Computed values

* C<sub>20</sub>H<sub>17</sub>N<sub>3</sub> [P2<sub>1</sub>]: r2SCAN+rVV10 shifted to the HSE06 gap computed onset–gap separation (E<sub>onset</sub> − E<sub>gap</sub>) 0.01 eV, absorption threshold for vertical transitions at α = 10 μm⁻¹ 2.31 eV, optical absorption coefficient for vertical transitions at a wavelength of 589 nm 0.00 per μm, ideal PCE at 0.5 μm absorber thickness (direct transitions only) 15.2 %
* Ru<sub>2</sub>ZrGe [Fm-3m]: DFT (r2SCAN) volume per atom 15.2 Å3/atom
* WCrIr6 [P-6m2]: DFT (r2SCAN) Curie temp. 369 K, mean-field critical temperature 557 K, paramagnetic Curie–Weiss temperature 557 K, magnon bandwidth 417 meV
* Na<sub>2</sub>N<sub>2</sub>O<sub>3</sub>·H<sub>2</sub>O [Pbcm]: DFT (r2SCAN) m<sub>e</sub>* 8.00 m_0
* TiPdPb [F-43m]: DFT (r2SCAN) E<sub>hull</sub> 0.0 meV atom⁻¹, E<sub>coh</sub> per atom 4.25 eV per atom, theoretical density 9.75 g/cc, formation energy E<sub>f</sub> calculated with spin–orbit coupling (SOC) -0.377 eV per atom
* Ag<sub>2</sub>Au [C2/m]: DFT (r2SCAN) volume per atom 17.4 Å3/atom
* MnPt<sub>8</sub>Al<sub>2</sub> [C2/m]: DFT (r2SCAN) principal component of the electric field gradient at the manganese site -2.76 ×10²¹ V/m², manganese electric field gradient (EFG) asymmetry parameter 0.17, abs(C<sub>Q</sub>) for Mn 22.0 MHz, position of the highest-frequency peak in the manganese NQR spectrum 6.56 MHz, principal component of the electric field gradient at the aluminum site -1.44 ×10²¹ V/m², aluminum electric field gradient (EFG) asymmetry parameter 0.25
* Mn<sub>2</sub>VO<sub>4</sub>(OH) [Pnma]: r2SCAN+U density of states effective mass for electrons 8.1 m_0, effective DOS N<sub>c</sub> (T = 300 K) 5.8e+20 cm⁻³, energy separation to the next conduction band of the same spin 0.00 eV, energy of the opposite-spin conduction band minimum above the CBM 0.03 eV, valence-band hole effective mass 11 m_0, hole density-of-states effective mass 8.0 m_0
* TiFeNi14 [P4/mmm]: DFT (r2SCAN) principal component of the electric field gradient at the titanium site -1.00 ×10²¹ V/m², titanium electric field gradient (EFG) asymmetry parameter 0.00, abs(C<sub>Q</sub>) for Ti 5.96 MHz, position of the highest-frequency peak in the titanium NQR spectrum 1.28 MHz, principal component of the electric field gradient at the iron site -0.75 ×10²¹ V/m², iron electric field gradient (EFG) asymmetry parameter 0.00
* Mg<sub>2</sub>Ga<sub>5</sub>Al [Pbam]: DFT (r2SCAN) interband ε<sub>2</sub> at 3 eV 8.1, interband ε<sub>2</sub> at 5 eV 1.8
* PaNbVO6 [P-31c]: r2SCAN+U density of states effective mass for electrons 9.7 m_0, effective DOS N<sub>c</sub> (T = 300 K) 7.6e+20 cm⁻³, energy separation to the next conduction band of the same spin 0.02 eV, valence-band hole effective mass 32 m_0, hole density-of-states effective mass 19 m_0, effective valence band density of states (300 K) 2e+21 cm⁻³
* Ta<sub>2</sub>NbBe<sub>9</sub> [R-3m]: DFT (r2SCAN) ε<sub>1</sub> at 633 nm -0.23, absorptive part ε<sub>2</sub> of the complex permittivity for 633 nm light 20
* CaCu<sub>2</sub>SnS<sub>4</sub> [I-42m]: DFT (r2SCAN) closest Cu–S contact distance 2.34 angstrom, closest Sn–S contact distance 2.42 angstrom, closest Ca–S contact distance 2.71 angstrom
* Cu<sub>2</sub>SnTe<sub>3</sub> [Fdd2]: r2SCAN+rVV10 g(E<sub>F</sub>) 0.052 per eV per atom
* V<sub>4</sub>Mo<sub>3</sub>Ru [Pmmm]: DFT (r2SCAN) reflectance dip wavelength 460 nm, reflectivity at the bottom of the spectral dip 57 %
* Cs<sub>3</sub>In<sub>2</sub>F<sub>9</sub> [P-3m1]: r2SCAN shifted to the HSE06 gap long-wavelength refractive index 1.50, electronic part of the relative permittivity (ε<sub>el</sub>) 2.25, real part of the complex refractive index at 589 nm 1.51, Δn (long-wavelength limit) 0.002, Δn at 589 nm 0.003, Abbe no. 75
* Y<sub>12</sub>Al<sub>7</sub>Ge [I4/mcm]: DFT (r2SCAN) first-neighbor distance r(Al–Al) 2.76 angstrom, closest Y–Al contact distance 2.99 angstrom, closest Y–Ge contact distance 3.02 angstrom
* EuAgW<sub>2</sub>O<sub>8</sub> [C2/m]: DFT (r2SCAN) E<sub>hull</sub> 0.0 meV atom⁻¹, E<sub>coh</sub> per atom 5.96 eV per atom, theoretical density 8.00 g/cc, formation energy E<sub>f</sub> calculated with spin–orbit coupling (SOC) -2.316 eV per atom
* CoTa<sub>2</sub>S<sub>6</sub> [C2/m]: r2SCAN+rVV10 average QTAIM atomic volume of Co 12.0 Å^3, average QTAIM atomic volume of Ta 11.7 Å^3, average QTAIM atomic volume of S 22.7 Å^3
* Zr<sub>3</sub>O<sub>3</sub>N<sub>2</sub> [Cmc2<sub>1</sub>]: DFT (r2SCAN) formation enthalpy -2.84 eV per atom
* YRuPdSi2 [I-4m2]: DFT (r2SCAN) plasma frequency ω<sub>p</sub> 4.21 eV, root-mean-square Fermi velocity 4.82 ×10⁵ m/s, product of electrical resistivity ρ and carrier mean free path λ 15.4 ×10⁻¹⁶ Ω m², min. plasma freq. 3.69 eV, ω<sub>p</sub>,max 5.08 eV, ρλ product along the best axis 11.6 ×10⁻¹⁶ Ω m²
* Na<sub>2</sub>Cu<sub>2</sub>TeO<sub>6</sub> [C2/m]: r2SCAN+U max. atomic-sphere spin moment m<sub>s</sub> 0.68 μ_B
* C<sub>4</sub>H<sub>12</sub>I<sub>4</sub>PtS<sub>2</sub> [P2<sub>1</sub>/c]: r2SCAN+rVV10 formation enthalpy -0.21 eV per atom
* LaV(PO4)2 [C2/m]: r2SCAN+U volume per atom 12.8 Å3/atom
* Au7Zn [Fm-3m]: DFT (r2SCAN) g(E<sub>F</sub>) 0.30 per eV per atom
* SrLaFeSnO<sub>6</sub> [Pc]: r2SCAN+U max. atomic-sphere spin moment m<sub>s</sub> 4.01 μ_B, altermagnetic stabilisation energy, min E<sub>other</sub> − min E<sub>AM</sub> -1.0 meV per magnetic atom
* La<sub>4</sub>NS<sub>3</sub> [I4/mmm]: DFT (r2SCAN) number of electrons in occupied 5d states per La atom 1.8, band center ε_5d − E<sub>F</sub> of occupied La states -3.01 eV, number of electrons in occupied 4f states per La atom 0.2, band center ε_4f − E<sub>F</sub> of occupied La states -2.61 eV, number of electrons in occupied 2p states per N atom 4.0, band center ε_2p − E<sub>F</sub> of occupied N states -2.74 eV
* Ca<sub>2</sub>EuV<sub>2</sub>O<sub>8</sub> [R-3m]: hybrid DFT (HSE06) computed energy gap 1.36 eV
* La<sub>2</sub>Ni<sub>3</sub>PdP<sub>4</sub> [P-4m2]: DFT (r2SCAN) formation enthalpy -1.07 eV per atom
* La<sub>2</sub>IrAu<sub>3</sub>Al<sub>4</sub> [P-4m2]: DFT (r2SCAN) DOS at the Fermi level (SOC included) 0.53 per eV per atom
* Y<sub>7</sub>PdS<sub>5</sub> [Cmcm]: DFT (r2SCAN) closest Y–S contact distance 2.71 angstrom, closest Y–Pd contact distance 2.87 angstrom
* Sr<sub>2</sub>NiRhSn<sub>4</sub> [Amm2]: DFT (r2SCAN) computed energy gap 0.00 eV